Simulation summary

According to DFT (LDA), wurtzite-type AlN with magnesium substituted on 16.7% and zirconium on 16.7% of the cation sites ((0001)-oriented film at 0% biaxial strain, single Al32Mg8Zr8N48 special quasirandom structure, monodomain) (remark: not checked against measurements) has a stiffness matrix element C11 of 300 GPa, a stiffness matrix element C12 of 145 GPa, a stiffness matrix element C13 of 128 GPa, a stiffness matrix element C33 of 216 GPa and a stiffness matrix element C44 of 94 GPa.
At the PBE0-D3(BJ)//ωB97X-D3(BJ) level, the gas-phase dissociation Si(OH)(OtBu)3 → Si(OtBu)3 + OH (remark: not checked against measurements) shows a bond dissociation energy (BDE) at 0 K of 5.65 eV.
According to r2SCAN on HSE06 geometries, the complex formed by Ga substituting for In and a missing In atom (GaIn–VIn) in c-In2O3 (charge 0, spin 1/2, on the In site with 6 O at a mean 2.19 Å and the In site with 6 O at a mean 2.19 Å, about C1 symmetry, nucleus: In with 6 O at 2.10 to 2.47 Å, 3.33 Å from the atom with the most spin) (remark: the isotropic part lacks core polarization) has a ¹¹⁵In isotropic hyperfine constant of -33.7 MHz and an axial hyperfine parameter b for indium-115 (with A∥ = a + 2b) of 0.51 MHz.
At the rev-vdW-DF2 level, the surface reaction CHCHCCH(ads) + O(ads) → CHCCHC(ads) + OH(ads) on Ru(10-15) (remark: this method missed its lab check) shows a ΔE‡ from the separately adsorbed reactants of 1.31 eV.
According to HSE06 on r2SCAN geometries, Ga on Si's site at the 90° Shockley partial in cubic Si (space group Fd-3m) (Burgers vector 1/6⟨112⟩, line along ⟨110⟩, glide plane (111), core structure: glide set, with the double-period reconstruction, one defect per 15.4 Å of line) (remark: not checked against measurements) has a stable q (core site, EF − EV = Eg/2) of -1 e and a ground-state charge of the defect in bulk material away from the dislocation, EF at the middle of the band gap of -1 e.
At the HSE06+D3(BJ)//r2SCAN+rVV10 level, Zn_2 cluster on the clean m-HfO2(-111) surface (lowest total energy among the structures sampled, no cluster-surface reaction) (remark: the same calculation in r2SCAN+rVV10 missed its lab check) shows an Eb = [n E_adatom/slab − E_cluster/slab − (n − 1) E_slab]/n of 0.03 eV, a detachment energy of one atom to an isolated adatom of 0.07 eV and a mean adsorption energy per atom relative to free atoms (positive = exothermic) of 0.49 eV.
At the PBE0-D3(BJ) level, the gas-phase reaction AlMe(NH2)2 → Al(NH2)2 + Me shows a r(Al-C), leaving ligand, reactant geometry of 1.948 angstrom, a total Wiberg-Mayer bond index to the leaving ligand of 0.82, a compliance-based force constant of the bond that breaks of 236 N/m, a Bader charge of the leaving ligand in the reactant of -0.76 e and a bond snapping energy (electronic, unrelaxed fragments) of 394 kJ/mol.
At the DFT (r2SCAN) level, an adatom of hafnium on the D022-ordered Al3Hf(112) surface terminated by aluminum (topmost atoms moved to the most favorable positions found, as-cut periodicity retained) (remark: not checked against measurements; its lowest form is Hf on Al's site plus Al adatom; a lower path may exist; no saddle was resolved above the path's highest minimum; the saddle point is unconfirmed; uses lower magnetic states in which it wasn't relaxed) shows a Vineyard prefactor for hopping across [11-1] of 17 THz and an imaginary frequency at the top of the migration barrier across [11-1], given as a positive number of 0.7 THz.
According to r2SCAN + one-dimensional multiphonon theory with HSE06 coupling, Ag substituting for Si (AgSi) in beta-N4Si3 (space group P63/m) (total magnetic moment 3 μB for q = 0 and 2 μB for q = -1) (remark: from an extrapolated curve; other routes probably dominate; such values missed their lab check badly, and real capture can be far faster) has a hole capture cross section by direct multiphonon emission at room temperature for the defect in charge state -1 of 3.2e-14 cm².
According to DFT (r2SCAN), the disordered fcc Cu0.917Ti0.083 alloy (remark: this method probably overstates the magnetism) has an average Bader charge of Cu of -0.12 e and an average Bader charge of Ti of 1.34 e.
According to hybrid DFT (HSE06), Ge on Mg's site in MgO (space group Fm-3m) (remark: the host's gap may be too narrow) has a transition level ε(0/+2) measured from the VBM of 4.06 eV and a transition level ε(0/+2) measured down from the CBM of 2.48 eV.
According to ωB97M-V//PBE0-D3(BJ), the gas-phase reaction PH2I → PH + HI (remark: not checked against measurements) has a ΔH(298 K) of reaction of 245.8 kJ/mol, a G(products) − G(reactants) at 298 K and 1 bar of 208 kJ/mol, a G(products) − G(reactants) at 500 K and 1 bar of 182 kJ/mol and a G(products) − G(reactants) at 700 K and 1 bar of 156 kJ/mol.
At the DFT (r2SCAN) level, interstitial H next to interstitial H in alpha-Al2O3 (space group R-3c) (charge +2, C1 symmetry, local vibrational mode: the 6th highest of 6, shared by the defect's H and H) shows a kinetic energy distribution (KED) fraction for one of the two H atoms in the defect of 0.43, a mode kinetic energy fraction on the second of the defect's two H atoms of 0.42, a KE(O)/KE(mode) for O at 0.99 Å from defect H (higher ratio of 2 such atoms) of 0.03, a mode kinetic energy fraction on O at 0.99 Å from the defect H atom (lower value of 2 such neighbors) of 0.03 and an angle between the c axis and the displacement of one of the two H atoms in the defect of 78 degrees.
At the HSE06 on r2SCAN geometries level, an In atom (bonded to 5 O; to 6 O without the defect; 2.32 Å from the defect) at an O vacancy (charge 0; the missing O was bonded to 1 In and 2 Ga; nearest metals Ga at 1.4 Å, Ga at 1.5 Å, In at 2.3 Å, In at 3.3 Å and In at 3.7 Å) in non-crystalline InGaZnO4 formed by cooling at 270 kelvin per picosecond (remark: such values missed their lab check, which had only other elements; a learned potential made the glass; includes a lasting rearrangement of the glass; the sign means little, as η is near 1) shows a ¹¹⁵In NMR quadrupolar coupling parameter C_Q of 134 MHz.
According to PBEsol + dilute-defect thermodynamics with r2SCAN vibrations, a missing Ni atom (VNi) in orthorhombic Al3Ni5 (space group Cmmm) (site symmetry ..2/m, mult. 4, axes chosen so that a < b) (remark: the same calculation in r2SCAN missed its lab check on diffusion in compounds) has a log10 ceq (per lattice site) at 400 °C, stoichiometric composition of -8.9, a lg cd at thermal equilibrium, 400 °C, +0.2 at.% Al off stoichiometry, cd per lattice site of -8.4 and a lg cd at thermal equilibrium, 400 °C, +0.2 at.% Ni off stoichiometry, cd per lattice site of -9.4.
At the DFT (r2SCAN) level, an O atom (neighbours Zn at 2.05 Å (which has 4 O), In at 2.14 Å (5 O), In at 2.17 Å (6 O), In at 2.27 Å (5 O); 2.54 Å from the defect) at an O vacancy (charge 0; the missing O was bonded to 3 In and 1 Zn; nearest metals In at 1.7 Å, In at 2.1 Å, Zn at 2.4 Å, In at 2.7 Å and Zn at 3.1 Å) in amorphous multicomponent oxide with In, Ga and Zn cations in a mole ratio of 4:2:3 (remark: not checked against measurements; a learned potential made the glass; it may ionize in a larger cell; with the core hole its sign may differ) shows a ΔEB(O 1s, initial state) with respect to the pristine-film O average of -0.01 eV and an initial-state ΔBE(O 1s) vs. the same atom without the defect of 0.38 eV.
According to HISS, the complex formed by Mn substituting for Ga and a missing Ga atom (MnGa–VGa) in wurtzite GaN (space group P63mc) (total magnetic moment 3 μB for q = -2 and 4 μB for q = -3) has a configuration coordinate displacement ΔQ for the -2/-3 transition of 1.45 amu^½ Å and a largest atomic displacement between the -2 and -3 charge states of 0.21 angstrom.
According to transition-state theory on ωB97M-V//r2SCAN+rVV10, the reaction O-H* + HfI4 → O-HfI3* + HI at a full inhibitor layer of butylphosphonic acid (bound by BuPO3H2 + OH* → PC4H10O3* + H2O; 3.4 per nm²) on amorphous SiO2 with 4.1 OH/nm² (at a gas pressure of 10 Pa, in a 1.45 nm² simulation cell) (remark: not checked against measurements; an unconfirmed saddle; one patch of a glass that a learned potential made; the slab has a lower form; with estimated vibrations) has a log10(k/s⁻¹) from the adsorbed state at 250 °C of -13.3.
According to DFT-PBEsol, wurtzite GaN with Zn on 16.7% of the cation sites and Zr on 16.7% of the cation sites (stress-free, one quasi-random Ga32Zn8Zr8N48 cell, lowest unconstrained path found for polarization reversal in 48 formula units) (remark: not checked against measurements) has a switching barrier Eb of 81.1 meV per formula unit.
According to DFT (r2SCAN), silicon (space group Fd-3m) substitutionally doped with boron to 2.3×10²⁰ atoms/cm³ (0.463 atomic percent) (neutral dopants in a periodic supercell, undoped r2SCAN lattice parameters) (remark: not checked against measurements) has a SOC correction to EV − EF in a rigid-band model of the pristine host at equal hole density of 0.015 eV.
According to HSE06 (partly with r2SCAN force constants) + T-matrix and Boltzmann transport, substitutional Ru (RuC) in diamond (C) (1 × 10²⁰ neutral defects per cubic centimeter) (remark: the same calculation in r2SCAN missed its lab check; from a small supercell, whose images affect the defect strongly) has a lattice thermal conductivity (LTC) at T = 200 K of 800 W/m·K, a lattice thermal conductivity (LTC) at T = 400 K of 537 W/m·K and a lattice thermal conductivity (LTC) at T = 600 K of 476 W/m·K.
According to DFT-PBEsol, N interstitial migration in C54 Si2Ti (space group Fddd) (path: the lowest for long-range travel along one line) (remark: a rival form or path lies close; not checked against measurements) has a migration volume ΔVm = ∂Em/∂P of -0.6 Å³, a biaxial strain sensitivity of the activation energy for migration, (001) plane, tension positive of -27 meV/% and a dE_m/dε (uniaxial stress ∥ [100], tensile ε > 0) of -21 meV/%.
According to ωB97M-V//ωB97X-D3(BJ), the gas-phase dissociation CuCl(vtms) → Cu(vtms) + Cl (vtms: vinyltrimethylsilane) (remark: not checked against measurements) has a bond dissociation energy (BDE) at 0 K of 5.16 eV.
According to harmonic transition-state theory on rev-vdW-DF2, scission of surface-bound CH3CH into surface-bound CH3 and CH on the Al/Sc termination of Al3Sc(111) (remark: this method missed its lab check on barriers) has a log10 of the rate constant of the forward reaction in s⁻¹ at 200 °C of -4.6, a log10 of the rate constant of the forward reaction in s⁻¹ at 300 °C of -1.3, a log10 of the rate constant of the forward reaction in s⁻¹ at 400 °C of 1.1 and a 300 °C reverse rate constant per site at unit coverages, log10(k/s⁻¹) of 2.3.